Simulation summary

r2SCAN predicts that Al2 Co1 Cu6 Ru3 (No. 8) has a magnetic moment per atom of 0.23 Bohr magnetons per atom. optB86b-vdW predicts that Ag2 Mn3 (No. 139) (remark: doubtful) has a magnetic moment per atom of 0.96 Bohr magnetons per atom.